Simulation summary

Compound, Symmetry, Case, Functional, Remark, Specific surface energy [J/m²]
Ba2SrCa, P4mm, "(110) surface, 16.9 Å film", r²SCAN+D3(BJ)-ATM+SOC, doubtful: it includes the strain energy of another functional's geometry, 0.42
Ge₉C(11-20) surface, "R3m, No. 160", 7.8 Å thick film, DFT-PBEsol, -, 0.86
intermetallic Ti₃Cu₂(110) surface, "I4/mmm, No. 139", 6.5 Å thick film, EAM (force field), -, 1.47
ordered Cd₀.₅Zn₀.₅Te(110) surface, "Pmc2₁, No. 26", 11.5 Å thick film, PBEsol+D3(BJ), doubtful: it includes the strain energy of another functional's geometry, 0.46
KGeNO, Pca21, "(100) surface, 11.5 Å film", r²SCAN+rVV10, -, 1.07
In₄AlN₃P₂(11-20) surface, "R3m, No. 160", 5.5 Å thick film, r²SCAN+rVV10, -, 0.83
zinc cadmium telluride (Zn₂CdTe₃), "Cmc2₁, No. 36", "(100) surface, 6.6 Å thick film", DFT-PBEsol, -, 0.29
intermetallic HfIr₂Zn(110) surface, "Fm-3m, No. 225", 8.8 Å thick film, DFT-r2SCAN, -, 2.23
nickel tin antimonide (Ni₃Sn₂Sb), "Cmcm, No. 63", "(100) surface, 5.9 Å thick film", DFT-PBEsol, -, 1.37
scandium silver telluride (ScAgTe₂), "P-42₁m, No. 113", "(100) surface, 13.4 Å thick film", BEEF-vdW, doubtful: it includes the strain energy of another functional's geometry, 0.37
Ca₂CdAsBi(100) surface, "Cmc2₁, No. 36", 4.5 Å thick film, DFT-r2SCAN, -, 0.66
CoNi2Au3Sn6, C2/m, "(100) surface, 19.0 Å film", DFT (LDA), doubtful: it includes the strain energy of another functional's geometry, 1.35
manganese rhodium boride (Mn₂Rh₆B), "Fm-3m, No. 225", "(111) surface, 8.9 Å thick film", PET-OMat-S (machine-learned potential), -, 1.76
beta-TaNO(100) surface, "P2₁/c, No. 14", 14.7 Å thick film, DFT-HSE06, -, 1.43
intermetallic Nb₄W₅(100) surface, "I4/mmm, No. 139", 14.4 Å thick film, DFT-HSE06, doubtful: it includes the strain energy of another functional's geometry, 3.89
PtAl4Ge, P4/mmm, "(101) surface, 3.4 Å film", r²SCAN+SOC, doubtful: it includes the strain energy of another functional's geometry, 1.03
hafnium(IV) oxide(010) surface, "C2/m, No. 12", 11.8 Å thick film, MACE-MPA-0+D3(BJ) (machine-learned potential), -, 1.70
intermetallic Sr₂Ag₂In(101) surface, "P4/mbm, No. 127", 9.4 Å thick film, DFT-r2SCAN, -, 0.64
Ta2MnFe, Fm-3m, "(110) surface, 6.4 Å film", DFT-PBEsol, -, 2.88
Ba₂TlPCl₂(11-20) surface, "P-6m2, No. 187", 8.9 Å thick film, DFT-PBEsol, -, 0.39
Li₂CdSiS₄(100) surface, "I-4, No. 82", 8.4 Å thick film, DFT-HSE06, -, 0.55
intermetallic Ca₂Ni₂Zn(100) surface, "Immm, No. 71", 4.1 Å thick film, rev-vdW-DF2, doubtful: it includes the strain energy of another functional's geometry, 1.00
strontium iridium cobalt boride (SrIrCoB₂), "I-4m2, No. 119", "(100) surface, 3.7 Å thick film", DFT-r2SCAN, -, 1.90
intermetallic TiNiAg(110) surface, "I4mm, No. 107", 6.7 Å thick film, DFT (LDA), doubtful: it includes the strain energy of another functional's geometry, 2.09